Computed values

Within DFT (PBEsol), the band of the bend of OH bonded to Hf (one mode per cell) at the reacting site after the step O-H* + O-Hf(OH)3* → (O)2Hf(OH)2* + H2O (earlier: HfCl4 binds at O-H and loses Cl as HCl, then H2O replaces the grafted group's Cl with OH, releasing HCl (three times)) on hydroxylated α-Al₂O₃(0001) with a bridging OH density of 15.3 nm⁻² (1.4 nm² cell) (remark: such values missed their lab check in r2SCAN+rVV10; the product may have lower forms) is found to have a harmonic vibrational frequency of 429 cm-1.
The band of the C-C stretch of CH bonded to two C and Hf (mixed with the bend of CH bonded to two C and Hf; the higher in wavenumber of 2 such; 4 modes per cell) at the reacting site after the step O-H* + HfCp2Cl2 → O-Hf(C5H5)2Cl* + HCl on hydroxylated monoclinic HfO₂(1̄11) with terminal and bridging OH densities of 2.3 and 2.3 nm⁻² respectively (1.3 nm² cell) was studied in r2SCAN+rVV10 (remark: such values missed their lab check in r2SCAN+rVV10; the product may have lower forms), where its ω_harm (intensity-weighted mean) equals 1394 cm-1 and its vibrational wavenumber in the harmonic approximation with hydrogen exchanged for deuterium equals 1361 cm-1.
The band of the umbrella of CH3 bonded to C (mixed with the wag of CH2 bonded to C and N; 2 modes per cell) at the reacting site after the step O-H* + SiMe3(NEt2) → O-SiMe2(NEt2)* + CH4 on amorphous SiO₂ with 4.1 OH/nm² (1.5 nm² cell) was studied in DFT (PBEsol) (remark: such values missed their lab check in r2SCAN+rVV10; one small patch, and a learned potential made the glass; the product may have lower forms), where its ω_harm (intensity-weighted mean) equals 1336 cm-1.
Within DFT (PBEsol), the band of the Si-H stretch of SiH bonded to three Si (2 modes per cell) beside the reacting site before the step SiHCl3(g) → SiHCl2* + Cl* (at two bonded surface atoms (bare Ge and bare Ge)) on H/Si(110) (H-capped everywhere but the reacting site) (1.3 nm² cell) is found to have an ω_harm (intensity-weighted mean) of 2085 cm-1.